Computed values

| Formula | Symmetry | System | Method | Calculated minimum direct energy gap [eV] |
|---|---|---|---|---|
| tetragonal ordered Ge0.25Si0.75O2 | P-4 | (001) in-plane biaxial strain of +0.8% | HSE06@PBE | 7.083 |